Calculated properties

orthorhombic BaBr2 (Pnma), Se substituting for Br (3-fold site), 1 in 16; PBEsol; substitutional energy 2.68 eV
MoNbS4 (P-6m2), antimony replacing niobium, +3% (0001) epitaxial strain, dopant fraction 1/4; optB88-vdW (remark: doubtful: it includes the strain energy of another functional's geometry); substitutional energy 4.96 eV